Calculated properties

At the PBEsol+D3 level, a 2D sheet of gallium(II) telluride (+4% in-plane uniaxial strain perpendicular to the shortest lattice vector, other dimensions fixed) shows a hole conductivity effective mass (directional harmonic mean) of 0.357 mₑ.

At the PBE+D3(BJ) level, ordered WS$_{1.2}$Se$_{0.8}$ (Cm) ((001)-plane biaxial strain: -2.4%) shows a hole conductivity effective mass (directional harmonic mean) of 0.697 mₑ, an E$_{strain}$ of 10.72 meV per atom and an average in-plane stress (tensile positive) of -4.077 GPa.

At the r2SCAN meta-GGA level, MgCdZn$_4$O$_6$ (P2/m) ((001)-plane biaxial strain: +1.6%) (remark: doubtful) shows a hole conductivity effective mass (directional harmonic mean) of 0.752 mₑ.

According to DFT (PBE), WMo3S4Se4 (Pm) (+2% biaxial strain in the (001) plane) has a hole conductivity effective mass (directional harmonic mean) of 0.775 mₑ.

At the WC level, ordered Sn$_{0.5}$Ge$_{0.5}$Se (Pmn2$_1$) ((010)-plane biaxial strain: +1.6%) shows a hole conductivity effective mass (directional harmonic mean) of 0.254 mₑ.

According to DFT-LDA, ordered Mg$_{0.6}$Zn$_{0.4}$O (R$\bar{3}$m) (external pressure of 2 GPa) has a hole conductivity effective mass (directional harmonic mean) of 1.159 mₑ.

According to DFT (PBE), hafnium orthosilicate (Cmmm) (+1.5% shear, axes [010] and [100]) has a hole conductivity effective mass (directional harmonic mean) of 1.759 mₑ, an E$_{strain}$ of 0.571 meV per atom and a tangential stress of 1.024 GPa.

According to DFT (PBE), Pb$_2$MgF$_6$ (P$\bar{3}$m1) has a hole conductivity effective mass (directional harmonic mean) of 5.162 mₑ.

At the DFT (PBEsol) level, ZrGe$_2$Si$_3$N$_8$ (C2) (remark: doubtful) shows a hole conductivity effective mass (directional harmonic mean) of 1.772 mₑ.

At the DFT (PBE) level, ordered AlP$_{0.5}$Sb$_{0.5}$ (R3m) (-2% [0001] uniaxial strain) shows a hole conductivity effective mass (directional harmonic mean) of 0.226 mₑ, an E$_{strain}$ of 3.657 meV per atom and a longitudinal stress in uniaxial tension (+) or compression (−) of -2.315 GPa.

At the rSCAN level, AlBP$_2$ (Pmm2) shows a hole conductivity effective mass (directional harmonic mean) of 0.540 mₑ.

At the GLLB-SC level, InGaO$_3$ (R$\bar{3}$) (biaxially strained by +2.4% in the (0001) plane, cell otherwise fixed) shows a hole conductivity effective mass (directional harmonic mean) of 2.898 mₑ.

At the DFT (PBEsol) level, a 2D sheet of ordered InTe$_{0.25}$Se$_{0.625}$S$_{0.125}$ (uniaxial strain of -3% in the sheet plane, transverse to the shortest primitive vector) shows a hole conductivity effective mass (directional harmonic mean) of 0.506 mₑ, an E$_{strain}$ of 4.907 meV per atom and a uniaxial membrane stress (negative in compression) of -1.460 N/m.

According to DFT (PBE), a 2D sheet of molybdenum(IV) sulfide (uniaxial ε = +1% along the shortest lattice translation) has a hole conductivity effective mass (directional harmonic mean) of 2.808 mₑ, an E$_{strain}$ of 0.999 meV per atom and a uniaxial membrane stress (negative in compression) of 1.191 N/m.

At the DFT-LDA level, CdZn$_2$Te$_3$ (P3m1) (+2% axial strain along [1$\bar{1}$00] at fixed cross-section) shows a hole conductivity effective mass (directional harmonic mean) of 0.175 mₑ, an E$_{strain}$ of 2.910 meV per atom and a longitudinal stress in uniaxial tension (+) or compression (−) of 1.567 GPa.

According to DFT (PBE), a 2D sheet of ordered Hf$_{0.5}$Zr$_{0.5}$NBr (+6% in-plane uniaxial strain perpendicular to the shortest lattice vector, other dimensions fixed) has a hole conductivity effective mass (directional harmonic mean) of 1.379 mₑ.

According to PBE+D3(BJ), K$_5$Sr$_2$P$_3$ (Fmmm) has a hole conductivity effective mass (directional harmonic mean) of 0.640 mₑ.

According to PBE+D3+U, SnZnO$_2$ (P4mm) (external pressure of 1.5 GPa) (remark: doubtful) has a hole conductivity effective mass (directional harmonic mean) of 0.816 mₑ.

According to AM05, Pb$_2$TiSnO$_6$ (P4/mmm) has a hole conductivity effective mass (directional harmonic mean) of 0.471 mₑ.

At the DFT (PBEsol) level, Ge$_3$Hf$_3$N$_8$ (Pm) (remark: doubtful) shows a hole conductivity effective mass (directional harmonic mean) of 2.440 mₑ.

At the DFT (PBE) level, BaSrNF (R3m) (remark: doubtful) shows a hole conductivity effective mass (directional harmonic mean) of 3.978 mₑ.

At the r2SCAN+rVV10 level, HfSn$_2$S$_3$Se$_3$ (Cm) shows a hole conductivity effective mass (directional harmonic mean) of 0.507 mₑ.

According to vdW-DF-cx, ordered Ge$_{0.25}$Si$_{0.75}$O$_2$ (Pmmm) (biaxially strained by +2.4% in the (001) plane, cell otherwise fixed) has a hole conductivity effective mass (directional harmonic mean) of 1.266 mₑ, an E$_{strain}$ of 22.23 meV per atom and an average in-plane stress (tensile positive) of 16.66 GPa.

At the r2SCAN+D4 level, a 2D sheet of indium(II) sulfide (uniaxial strain of +1.6% in the sheet plane, transverse to the shortest primitive vector) (remark: doubtful) shows a hole conductivity effective mass (directional harmonic mean) of 3.410 mₑ.